Calculated properties

Experimentally, GaS (P63/mmc) has a formation enthalpy of -46.4 kcal/mol (298 K, combustion calorimetry). DFT-LDA predicts that β-gallium(II) sulfide [P6_3/mmc, hexagonal] has a formation enthalpy of -0.73 eV per atom.
DFT (PBEsol) predicts that orthorhombic Sr3ZrTi2O9 [Cmmm, orthorhombic] (remark: doubtful: it includes the strain energy of another functional's geometry) has a formation enthalpy of -3.26 eV per atom.
PET-MAD-S 1.6+D3(BJ) (machine-learned potential) gives InAlN2 [Cm] a volume of 12.7 A^3/atom.
MACE-MPA-0 (machine-learned potential) predicts that a neutral Ti vacancy in rock-salt TiN [Fm-3m] (32-atom cell, Ti-rich) has a defect formation enthalpy ΔH_f of 3.58 eV.
DFT-LDA predicts that S incorporated on the P sublattice (S_P) in zinc blende boron phosphide [F-43m, cubic] (1 of 27 replaced) (remark: doubtful) has an energy of substitution of 1.35 eV.
PET-OMat-S (machine-learned potential) predicts that Na incorporated on the Li sublattice (Na_Li) (site 1 of 2) in rhombohedral ordered LiTa0.5Nb0.5O3 [R3, rhombohedral] (1 of 8 replaced) has an energy of substitution of 0.72 eV.
SevenNet-l3i5 (machine-learned potential) predicts that monoclinic ordered GaAl0.5In0.5O3 [Cm, monoclinic] has a polycrystalline shear modulus in the Voigt-Reuss-Hill approximation of 60.85 GPa, a modulus of elasticity (Hill average) of 160.3 GPa, a maximum zone-centre vibrational frequency of the computational cell of 710.1 cm⁻¹, an alloy formation enthalpy from the Cm parent compounds GaAlO3 and GaInO3 of -18.05 meV per atom, a Voigt-Reuss-Hill Poisson ratio ν_VRH of 0.317 and a longitudinal wave speed c_L in a polycrystal of 6.478 km/s.
DFT-LDA predicts that a sheet of GeBi2Te4 [R3m] (1 layer) (remark: doubtful) has an electron affinity χ of 4.47 eV.